crystal & symmetry & case & method & result \\
\hline
Nb2RuCo3 & P63/mmc & (10-10) surface, 8.2 Å film & DFT (r2SCAN) & density of states within about 0.2 eV of the Fermi energy 1.004 states/eV per atom; spin polarization near EF -17.73 %; largest on-site spin moment 1.784 μB \\
monoclinic MoNb2HfC4(010) surface & No. 12 & 7.9 Å slab & HSE12s & density of states within about 0.2 eV of the Fermi energy 0.361 states/eV per atom \\